DFT results

| Compound | Space group | System | Method | Result |
|---|---|---|---|---|
| Cs$_2$Al$_2$As$_2$O$_9$ | P$\bar{1}$ | Si replacing As (Si$_{\mathrm{As}}$), site fraction 1/4 | HSE03 | computed largest gap near E$_F$ 3.328 eV; computed energy gap between occupied and unoccupied states 2.342 eV; total spin moment m$_s$ of the cell 1 Bohr magnetons; largest local spin magnetic moment μ$_{spin}$ 0.709 Bohr magnetons |
| palmierite-type Ba$_3$Nb$_2$O$_8$ | R$\bar{3}$m | Y replacing Nb (Y$_{\mathrm{Nb}}$), site fraction 1/4 | HSE06 | computed largest gap near E$_F$ 3.759 eV; computed energy gap between occupied and unoccupied states 1.467 eV; total spin moment m$_s$ of the cell 2 Bohr magnetons; largest local spin magnetic moment μ$_{spin}$ 0.578 Bohr magnetons |
| Ca$_2$LaAg$_2$Ge$_2$ | R$\bar{3}$m | - | vdW-DF3-opt2 | density of states N(E) averaged over approximately E$_F$ ± 0.2 eV 0.394 states/eV per atom |
| Nb$_3$Cr | Fm$\bar{3}$m | neutral antisite Nb on the Cr sublattice (Nb$_{\mathrm{Cr}}$), 32-site supercell | r2SCAN | average outward breathing displacement of the defect's nearest neighbours 0.062 Å; maximum host-atom displacement Δr$_{max}$ 0.062 Å |